Calculated properties

AM05 run on LaAuCuGa₂ in Cmme, Li_Au, on 1 of 6 sublattice sites (remark: doubtful: it includes the strain energy of another functional's geometry) finished: substitution energy = 0.49 eV
r2SCAN+rVV10 run on CoGa₂(0 0 1) surface in Cmcm, slab thickness = 17.2 Å finished: DOS within ~0.2 eV of E_F = 0.449 states/eV per atom
DD-RSH-CAM run on NaGaBr4 in Pnma, neutral Br vacancy (site 2 of 3), 24-atom cell (remark: doubtful) finished: theoretical widest DOS gap near the Fermi level E_F = 3.330 eV
r2SCAN+rVV10 run on Mg₄AlTaO₈ in F4̄3m, Mo_Ta, on 1 of 4 sublattice sites (remark: doubtful: the run may have ended in a false, metastable or unconverged electronic or spin state) finished: theoretical widest DOS gap near the Fermi level E_F = 2.607 eV, theoretical gap between the highest occupied and lowest unoccupied levels = 0.000 eV
PBEsol+DMFT run on Sc₃Rh₂(0001) surface in P3̄m1, slab thickness = 5.5 Å finished: highest long-lived on-site d-electron moment in the paramagnetic (PM) phase = 0.024 Bohr magnetons, largest equal-time local magnetic moment of any d shell = 1.170 Bohr magnetons, quasiparticle mass enhancement factor m*/m_b = 1.010
HSE06 run on NaMgIrH₆ in F4̄3m finished: theoretical widest DOS gap near the Fermi level E_F = 4.663 eV, theoretical gap between the highest occupied and lowest unoccupied levels = 4.663 eV
PBEsol run on Mn₂AuN in R3̄m, neutral Va_N, 28-atom host supercell, chemical potentials taken from the elemental phases finished: E_f = 1.99 eV
PBEsol run on RuIr₃ in I4/mmm, Co_Ir (site 2 of 2), on 1 of 24 sublattice sites finished: DOS within ~0.4 eV of E_F = 0.904 states/eV per atom, spin polarization near the Fermi level = -0.82 %, total magnetic moment per cell = 1.617 Bohr magnetons, largest atomic spin magnetic moment = 1.147 Bohr magnetons
r2SCAN run on CrRu5 in Cm finished: frequency of the lowest Γ-point optical mode (negative values denote imaginary frequencies) = 128.0 cm^-1
HSE06 run on YMnC2 in P63/mmc, (11-20) surface, 6.7 Å film (remark: doubtful: it includes the strain energy of another functional's geometry) finished: surface energy γ = 1.83 J m-2
r2SCAN run on TiCrIr₆ in P6̄m2, neutral Cr_Ir (site 1 of 2), supercell of 24 atoms finished: average outward relaxation of the first-neighbor shell around the defect = -0.002 Å, maximum change in position of a host atom = 0.065 Å
PBEsol run on MgScAu in P6̄2m, Pt_Au (next to 3 Mg and 6 Sc), on 1 of 9 sublattice sites finished: DOS within ~0.4 eV of E_F = 0.811 states/eV per atom
OFR2 run on LaRhPdIn₂ in P4/nmm (remark: doubtful: it includes the strain energy of another functional's geometry) finished: formation energy from the elements = -0.65 eV atom⁻¹
PBEsol+SOC run on MoGe11N16 in P2/m (remark: doubtful: the moment doesn't fit the electron count, so bands are partly filled on this k-mesh) finished: largest atomic spin magnetic moment = 1.385 Bohr magnetons, maximum on-site orbital magnetic moment (absolute value) = 0.057 Bohr magnetons
r2SCAN+D3(BJ) run on La₃Rh₂C₂N₃ in I4/mmm, O_C, on 1 of 10 sublattice sites finished: DOS within ~0.4 eV of E_F = 0.263 states/eV per atom
LDA (VWN) run on AgAl in Fd3̄m finished: DOS within ~0.2 eV of E_F = 0.305 states/eV per atom
HSE06 run on NbWAlC in P3̄m1 finished: DOS within ~0.4 eV of E_F = 0.322 states/eV per atom
r2SCAN+rVV10 run on TiTaW₂ in Imm2 finished: theoretical band gap = 0.00 eV
SevenNet-l3i5 (machine-learned potential) run on SrTe₂ in Pnma, neutral Va_Sr, 24-atom supercell, Sr-rich conditions finished: E_f = 3.74 eV
LDA run on SnHgS₂(0 1 0) surface in P1̄, slab thickness = 10.4 Å finished: E_vac − E_F = 5.40 eV
r2SCAN run on Sc3AgIn2 in P-3m1, (10-10) surface, 4.3 Å film finished: E_vac − E_F = 3.57 eV
v2-sregTM run on La₆In₂Sb(101̄0) surface in P6̄2m, slab thickness = 7.5 Å finished: E_vac − E_F = 3.16 eV
r2SCAN+D3(BJ) run on Rb₂LaBiSe₄ in P2/m, neutral Bi_La, 32-atom host supercell, chemical potentials taken from the elemental phases finished: E_f = 4.69 eV
WC run on Mn₂Ga₂Si, film, in (0001) orientation,, approximately 10 Å thick, indexed in the ordered unit cell, with Pb on the outermost Ga sites finished: theoretical band gap = 0.00 eV
HSE12s run on Ir₂CoZn in I4̄m2 finished: DOS within ~0.2 eV of E_F = 0.550 states/eV per atom, mean Fermi velocity ⟨v_F⟩ = 3.375 10⁵ m/s
LDA run on Ti₂Mo₃Si₄ in P2₁/c, Ge_Si (next to 4 Mo, 1 Si and 4 Ti), on 1 of 16 sublattice sites (remark: doubtful: it includes the strain energy of another functional's geometry) finished: substitution energy = 0.55 eV
PBEsol run on Al₂O₃(0 1 0) surface in P2₁/c, slab thickness = 18.0 Å finished: surface energy γ = 1.29 J m-2; vs experiment: Al2O3 (phase not stated): mean surface energy 0.905 J/m² (face)
SevenNet-l3i5 (machine-learned potential) run on TaIr₈ in I4/mmm finished: formation energy from the elements = -0.28 eV atom⁻¹
PBEsol run on Fe-langasite Ba₃Fe₃Si₂TaO₁₄, neutral Ta_Si, supercell of 46 atoms (remark: not the ground state) finished: total magnetic moment per cell = 29 Bohr magnetons, largest atomic spin magnetic moment = 3.655 Bohr magnetons
r2SCAN+SOC run on SrPbSe₂(1 1 0) surface in P4/mmm, slab thickness = 12.3 Å finished: E_vac − E_VBM = 4.35 eV
HSE06 run on Co₂PtTe₄ in Fd3̄m finished: DOS within ~0.4 eV of E_F = 0.305 states/eV per atom
HSE06+D3(BJ) run on WMoS₂Te₂ in Pm, freestanding sheet, layer count 1 finished: theoretical minimum vertical band gap = 1.929 eV